Calculated properties

formula  case  functional  remark  C 1s XPS chemical shift vs. C bonded to H, 2 C and Hf in the free HfCp(NMe2)3 molecule [eV]  initial-state part of the C 1s shift (relative to C bonded to H, 2 C and Hf in gaseous HfCp(NMe2)3) [eV]  final-state (screening) part of the C 1s shift (relative to C bonded to H, 2 C and Hf in gaseous HfCp(NMe2)3) [eV]
(101)-oriented α-cristobalite SiO2 with a single-silanol surface concentration of 4.9 × 10¹⁴ cm⁻²  C atom (in C7H11HfN; bonded to H, 2 C and Hf; one of 5 alike) of the adsorbed product of the step O-Hf(C5H5)(NMe2)2* + H → O-Hf(C5H5)(NMe2)* + HNMe2 (earlier: HfCp(NMe2)3 binds at O-H and loses NMe2 as HNMe2), adsorbate coverage of 0.61 per nm²  r²SCAN ΔSCF on r²SCAN+rVV10 geometries  not checked against measurements; the product may have lower forms  -0.26  0.38  -0.64